Simulation summary

With evGW0@r2SCAN, we obtain for CsLiMnTe₂ (I4̄m2) (-0.8% isotropic strain within the (001) plane) (remark: not the ground state) a calculated band gap of 3.07 eV.